Compound & Symmetry & Case & Functional & Result & expt. \\
\hline
3R delafossite YCuO2 & - & point defect Hf_{Y}, substituted fraction x = 1/7 & PBEsol+U & computed largest gap near EF 2.777 eV; computed energy gap between occupied and unoccupied states 0.000 eV & undoped YCuO2 (phase not stated): optical gap 3.5 eV \\
NaLi2Ca6N3Te3 & C2/m & - & DFT-r2SCAN & harmonic mean of the directional hole effective masses 0.429 m_e; excess enthalpy over a mechanical mixture of P4/mmm LiCa2NTe and P4/mmm NaCa2NTe -0.631 meV/atom & - \\
Ag2AlF5 (010) surface & Immm & t_film = 14.0 Å & DFT-HSE06 & ionization energy 8.2 eV & - \\
Ti5NbC3 & C2/m & - & r2SCAN+SOC & electronic DOS in a window of about ±0.4 eV centered on the Fermi energy 0.560 states/eV per atom & - \\